{"formula": "Co2PdGeSi2", "sg": "P4/mmm", "case": "at 3 GPa", "xc": "DFT (PBEsol)", "net magnetic moment μ [Bohr magnetons per atom]": 0.17}
{"formula": "tetragonal K₃RbCl₈F₄", "sg": "I4/mmm", "xc": "vdW-DF2", "calculated direct band gap [eV]": 2.599}
{"formula": "Lu4FeZn3", "sg": "P4/mmm", "xc": "PET-OMat-S (machine-learned potential)", "remark": "without LO-TO splitting", "highest optical phonon frequency at Γ [cm-1]": 166}
{"formula": "cubic V₇Ir", "sg": "Im3̄m", "xc": "BEEF-vdW", "Hill-averaged Poisson ratio": 0.387, "longitudinal sound velocity vl (polycrystalline) [km/s]": 5.748, "speed of sound (shear waves, polycrystal) [km/s]": 2.471, "elastic-constant Debye temperature TD [K]": 349.5}
{"formula": "orthorhombic W₅Co", "sg": "Cmmm", "case": "-1.5% uniaxial strain along [100]", "xc": "HSE06 hybrid DFT", "calculated energy gap [eV]": 0.00}
{"formula": "cubic indium digermanate", "sg": "Fd3̄m", "case": "+0.75% biaxial strain in the (111) plane", "xc": "HSE06 hybrid DFT", "cell parameter a [Å]": 9.747, "calculated density [g/cm^3]": 6.987, "nearest-neighbor distance averaged over all atoms [Å]": 1.941, "shortest bond length from Ge to its first coordination sphere [Å]": 1.867, "first-shell Ge bond distance (max.) [Å]": 1.896, "lattice strain perpendicular to the (111) planes [%]": -0.816}
{"formula": "FeSeO", "sg": "P21/c", "case": "+1.2% biaxial strain in the (100) plane", "xc": "HSE06 hybrid DFT", "cell parameter a [Å]": 5.315, "length of lattice vector b [Å]": 5.300, "length of lattice vector c [Å]": 5.414, "calculated density [g/cm^3]": 6.764, "nearest-neighbor distance averaged over all atoms [Å]": 1.909, "shortest bond length from Se to its first coordination sphere [Å]": 1.848}
{"formula": "monoclinic MnIrO₄", "sg": "P2/m", "xc": "r2SCAN+rVV10", "remark": "doubtful", "V/N [Å3/atom]": 11.1}